crystal, system, method, remark, electron work function [eV]
ZrSnSe4, "sheet, on the lattice of TiSnSe4", PBEsol, -, 5.61
TiTe2, sheet, r2SCAN, -, 4.99
ordered Hf0.5Zr0.5Se1.5Te0.5, sheet, rSCAN, -, 5.06
AuInTe2, sheet, HSE06, doubtful, 4.13
TaInPCl, sheet, rSCAN, -, 4.39
C, "sheet, +0.5% biaxial strain in its plane", r2SCAN, -, 4.30
Sn2VSe6, "sheet, +3% in-plane biaxial strain", PBEsol, -, 5.80
NbSe2, "sheet, uniaxial strain of +1% parallel to the shortest primitive vector", r2SCAN, -, 5.04
WPI, "sheet, -1.5% in-plane biaxial strain", LDA, doubtful, 3.25
TiVP2S6, "sheet, -1.6% in-plane biaxial strain", LDA, -, 4.46
In2GaSe4, "sheet, -1.5% biaxial strain in its plane", RPBE, doubtful, 3.92
MoReS4, "sheet, -3% in-plane biaxial strain", PBEsol, -, 4.48
ordered WS0.25Te1.75, sheet, PBEsol, -, 4.34
Ga2STe2, sheet, HSE03, doubtful: this k-mesh is coarse for a metal, 5.64
NbSSe, "sheet, uniaxial strain of -1.5% in the sheet plane, transverse to the shortest primitive vector", PBE, doubtful, 5.60
ReSeTe, sheet, PBE, -, 4.10
NbWS2Se2, sheet, revPBE, doubtful, 5.33
ordered W0.5Mo0.5O3, "sheet, -2% in-plane biaxial strain", PBEsol, doubtful, 8.37
Zr2SSe2Te, "sheet, +2% biaxial strain in its plane", WC, -, 5.08
W2VS4Se2, sheet, RPBE, doubtful, 5.23
HfPbSe2Te2, sheet, LDA, doubtful, 5.13
ordered Ta0.5Nb0.5SSe, "sheet, +1.6% in-plane biaxial strain", PBE, -, 4.95
TaS2, "sheet, +0.75% in-plane biaxial strain", PBEsol, -, 5.07
TaMo3Te8, sheet, PBEsol+SOC, -, 4.92